r2SCAN+U predicts that NiRaO3 (space group P63/mmc, no. 194) has an atomic volume of 14.0 A^3/atom.

DFT-r2SCAN gives Ni6Sc3Si2 (space group Im-3m, no. 229) a shear modulus of elasticity of 86 GPa and a modulus of elasticity of 216 GPa.

DFT-r2SCAN predicts that Tb2Ni2Zn (space group Immm) has a ρ of 9.16 g/cc, a formation energy ΔEcp relative to the most competing phases of -14 meV/atom and an electronic density of states at the Fermi level N(EF) of 0.57 per eV per atom.

DFT-r2SCAN gives Pt2PdCo3 (space group P4/mmm, no. 123) a computed Eg of 0.00 eV.

DFT-r2SCAN predicts that Tc2MoWNb2Ti (space group Pnma, no. 62) has a shear modulus of elasticity of 118 GPa and a modulus of elasticity of 304 GPa.

DFT-r2SCAN gives the (11-22) surface of PtLaP (space group P-6m2, no. 187) a surface energy of 1.08 J/m^2.

DFT-r2SCAN predicts that LaLi3N2 (space group Pmc21, no. 26) has a ρ of 4.46 g/cc, a formation energy ΔEcp relative to the most competing phases of -9 meV/atom and a cohesion energy of 3.86 eV/atom.

DFT-r2SCAN predicts that the (001) surface of CsTa28Nb16Sb8 (space group P4/mmm) has an electron work function of 2.17 eV.

DFT-r2SCAN gives Cs2SmYS4 (space group Pmma) (remark: 4f moments left out) a magnetization M of 0.00 μ_B/atom.

r2SCAN+D4 predicts that ζ-V2O5 (space group C2/m) has a computed Eg of 1.99 eV. When V2O5 (Pmmn) is measured, the band gap is 2.34 eV.

DFT-r2SCAN predicts that Ir8O (space group R-3m, no. 166) has a bulk modulus K of 285 GPa.

DFT-r2SCAN predicts that Ti4K2O9 (space group P-3c1, no. 165) has a bulk modulus K of 98 GPa.

DFT-r2SCAN predicts that Li12CH16 (space group I-43m, no. 217) has an atomic volume of 9.1 A^3/atom.

r2SCAN+rVV10 gives MgIn3 (space group Pm-3m) a formation energy per atom of -0.07 eV/atom.

DFT-r2SCAN predicts that Zr6Sc3C8 (space group P-31m, no. 162) (remark: the magnetic order is undecided) has a magnetization M of 0.05 μ_B/atom.

DFT-HSE06 predicts that AgBS2 (space group I-42d) has a computed Eg of 3.01 eV.